DFT results

According to HSE06, the (001) surface of Pd7Cu4In (No. 2) (d_slab = 13.2 Å) has a mean density of states in a window of roughly ±0.2 eV centred on E_F of 0.228 states/eV per atom.
According to HSE03, a 2D sheet of Hf2TaS3Te3 (No. 8) (1 layer thick) has a mean density of states in a window of roughly ±0.2 eV centred on E_F of 0.375 states/eV per atom.
According to r²SCAN+SOC, the (111) surface of UGe3 (Pm-3m) (7.2 Å film) has a mean density of states in a window of roughly ±0.2 eV centred on E_F of 1.631 states/eV per atom.
At the r²SCAN level, the (11-20) surface of SnSi3CGe3 (No. 160) (d_slab = 9.6 Å) shows a mean density of states in a window of roughly ±0.2 eV centred on E_F of 0.205 states/eV per atom.
At the rVV10 level, a 2D sheet of MnSeTe (No. 156) (1 layer thick) shows a mean density of states in a window of roughly ±0.2 eV centred on E_F of 0.601 states/eV per atom, a spin polarisation of the electronic states near the Fermi level of -9.48 %, a maximum spin magnetic moment on a single atom of 2.908 μB, a magnetocrystalline anisotropy energy per unit film area (positive for an easy axis) of 1.558 mJ/m² and an orbital magnetic moment μ_L of the most magnetic species of 0.053 μB.
According to WC, the (100) surface of Sc4AsS3 (No. 139) (d_slab = 13.1 Å) (remark: doubtful) has a mean density of states in a window of roughly ±0.2 eV centred on E_F of 0.565 states/eV per atom.
According to LDA, a sheet of BiTeSe4 (P2/m) (1 layer) has a mean density of states in a window of roughly ±0.2 eV centred on E_F of 0.468 states/eV per atom.
According to r²SCAN, the (10-10) surface of Mg4NiAu2 (No. 166) (d_slab = 5.2 Å) has a mean density of states in a window of roughly ±0.2 eV centred on E_F of 0.455 states/eV per atom.
According to r²SCAN, the (11-20) surface of Mg7Pd2Ag (No. 156) (d_slab = 9.2 Å) (remark: doubtful) has a mean density of states in a window of roughly ±0.2 eV centred on E_F of 0.406 states/eV per atom.
According to r²SCAN+rVV10, a sheet of Cr2Te2BrI (Pmm2) (1 layer) has a mean density of states in a window of roughly ±0.2 eV centred on E_F of 0.208 states/eV per atom, a spin polarisation of the electronic states near the Fermi level of 70.38 % and a maximum spin magnetic moment on a single atom of 3.319 μB.
According to PBEsol, the (001) surface of ScNiAl2 (No. 63) (d_slab = 6.6 Å) has a mean density of states in a window of roughly ±0.2 eV centred on E_F of 0.811 states/eV per atom.
According to PBEsol+SOC, FeRh2Ge (No. 139) has a mean density of states in a window of roughly ±0.2 eV centred on E_F of 0.804 states/eV per atom, a maximum spin magnetic moment on a single atom of 2.953 μB and a maximum absolute m_orb over all atomic sites of 0.082 μB.